DFT results

| crystal | system | theory | remark | energy of the initial state relative to the neutral passivated site alone and HF in the gas [eV] | energy of the transition state relative to the neutral passivated site alone and HF in the gas [eV] | reaction energy from separated reactants to separated products [eV] |
|---|---|---|---|---|---|---|
| near-interface Si dangling bond with three C neighbours at nitrided SiO₂ on the (0001) and (000-1) faces of 4H-SiC | 0.7 Å into the 4H-SiC from interface 1, the Si face, (0001), of 4H-SiC against nitrided SiO2, total charge 0, reaction: Si-H + HF → Si-F + H2 | RPBE | one path at one site in one model; not checked against measurements | 0.51 | 2.14 | -1.05 |